Task: estimate the r2SCAN result for Pb$_{3}$Ga$_{4}$Al$_{6}$HfO$_{20}$ (C2/m, #12).
Answer: formation energy per atom -2.6 eV/atom